DFT results

Crystal	Symmetry	System	Theory	Calculated band gap [eV]	observed
Mn3Si	P63/mmc, hexagonal	constrained to the Mn3Ge lattice	PBEsol	0.00	unstrained Mn3Si (Fm-3m): band gap 0 eV (metallic, no gap)